Calculations on F7GaRbSc (Amm2) with SevenNet-l3i5 (machine-learned potential) (remark: doubtful: the cell and its end members may not have kept one structure) yield an alloy formation enthalpy from the Cmmm parent compounds RbSc2F7 and RbGa2F7 of 9.743 meV per atom.